| compound | space group | system | measured | theory | EA [eV] |
|---|---|---|---|---|---|
| InGa2N3 | No. 8 | (010) surface, 5.0-Å-thick slab | - | HSE06@PBE | 4.4 |
| In2GaAs2Sb | Imm2 | (010) surface, 13.1 Å film | - | PBE | 4.1 |
| Cd2SSe | P3m1 | (11-20) surface, 6.3 Å film | - | PBEsol | 4.1 |
| CdCl2 | R-3m | sheet, 2 layers | - | r2SCAN+D3(BJ) | 4.0 |
| Bi3SbTe6 | No. 8 | 2D sheet, 1L nanosheet | - | PBE+D3(BJ) | 4.3 |
| SnO2 | No. 154 | (0001) surface, 10.4-Å-thick slab | SnO2 (P42/mnm): electron affinity = 4.8 eV | PBEsol | 5.6 |
| InGaSb2 | No. 156 | (11-20) surface, 4.5-Å-thick slab | - | PBE | 3.7 |
| GeSi3C | Cm | (010) surface, 7.1 Å film | - | r2SCAN | 4.9 |
| Al5InP6 | No. 8 | (010) surface, 17.6-Å-thick slab | - | r2SCAN | 4.5 |
| CdSiP2 | - | (11-20) thin film, thickness t ≈ 8 Å (ordered-cell indices), Sb substitution at the outermost P sites | - | PBE | 4.4 |
| β-Si3N4 | - | (0001) surface, 7.3-Å-thick slab | Si3N4 (amorphous): electron affinity = 2.1 eV | HSE06@PBE | 3.4 |
| SrAgSeF | No. 129 | (100) surface, 8.4-Å-thick slab | - | PBE | 2.9 |
| hexagonal Na3P | - | (0001) surface, 8.8-Å-thick slab | - | HSE03 | 2.0 |
| Cu2S | - | (001) thin film, roughly 8 angstroms thick | - | HSE06 | 3.1 |
| yellow TlI | - | 2D sheet, 3-layer stack | TlI (Cmcm): electron affinity = 3 eV | LDA | 3.3 |
| Cs2GeCl6 | No. 225 | (111) surface, 5.9-Å-thick slab | - | revPBE | 4.0 |